Simulation summary

Q: What does rev-vdW-DF2 give for Zr$_{2}$TiSe$_{6}$ in P$\bar{3}$1m, No. 162?
A: The electronic DOS in a window of about ±0.2 eV centered on the Fermi energy is 0.171 states/eV per atom.

Task: estimate the r²SCAN result for FeIr$_{3}$ in P6$_{3}$/mmc, No. 194 (remark: not the ground state; doubtful).
Answer: electronic DOS in a window of about ±0.2 eV centered on the Fermi energy 0.942 states/eV per atom